{"formula": "reaction Cu(P(CH3)3)(Cp)* → Cu(Cp)* + P(CH3)3* on Al-terminated θ-CuAl2(001) precovered with 21.9 Cu per nm²", "case": "slab cell with a surface area of 1.83 nm²", "xc": "RPBE//rev-vdW-DF2", "remark": "the layer has a lower arrangement that the search missed; the layer is metastable", "TS energy vs. gas-phase reactant [eV]": -0.58, "transition-state energy relative to that on the clean surface, both referenced to the gas phase [eV]": -0.52}
{"formula": "amorphous SiO2 layer between (0001)-oriented ruthenium electrodes with an additional 1.1 oxygen atoms per square nanometre", "case": "O atom (bonded to 1 Si at 1.62 Å and 1 Ru at 1.98 Å with an angle of 117°; 3.2 Å from the defect's centre; 1.9 Å into the amorphous SiO2 from the electrode's outer plane) at Si on Ru's site (in the electrode's outer plane) in a stack", "xc": "LAK ΔSCF on r2SCAN geometries", "remark": "atoms' shifts narrowly missed their lab check; one small model of the interface; the shift's zero is unsure by a few tenths of an eV", "O 1s core-level shift relative to the mean binding energy 3 to 5.5 Å from the metal in defect-free amorphous SiO2 [eV]": -2.95}
{"formula": "bare W(110) surface", "case": "C atom (in C5H5; bonded to H and 2 C, and to 2 W of the surface) of the adsorbed product of the step CoCp2 → Co(C5H5)* + C5H5*, at a coverage of 0.88/nm²", "xc": "r2SCAN ΔSCF on r2SCAN+rVV10 geometries", "remark": "not checked against measurements; the product may have lower forms", "shift in C 1s core ionisation energy (binding energy plus adsorbate-free surface work function) relative to carbon attached to 4 H in CH4 gas [eV]": -1.66, "initial-state C 1s binding energy shift (vs. C bound to 4 H in gaseous CH4, work function of the adsorbate-free surface added) [eV]": 2.65, "final-state (FS) term of the C 1s CLS (ref. C bound to 4 H in CH4 gas, adsorbate-free surface WF added) [eV]": -4.31}
{"formula": "initially bare TiN(100), then modified (N replaced by 2 O: 8.4 per nm²)", "case": "recoil ejection of O from the surface, kick along the outward normal to the O atom, which has 3 O-Ti bonds to the surface and lies 0.21 Å below the highest atom, 0.71 nm² cell at 0 K, one trajectory after a recoil of 11.51 eV", "xc": "r2SCAN molecular dynamics", "rise in potential energy 48.95 fs into the simulation [eV]": 9.20, "rise in potential energy 63.02 fs into the simulation [eV]": 9.28}